We ran r2SCAN on ZrNbN2 (No. 123) (anion: N) and found that its hydrolysis energy (forming NH3) is -1.51 eV per H₂O.